## vacancy-ordered double perovskite Rb$_{2}$WCl$_{6}$ (Fm$\bar{3}$m), (111) surface plane, 22.7 Å slab
DFT (PBE) results
electron work function: 3.96 eV

## rhombohedral ZnGeN$_{2}$ (R3m), (11$\bar{2}$0) surface plane, 6.4 Å slab
hybrid DFT (HSE06) results
CBM depth below vacuum: 4.67 eV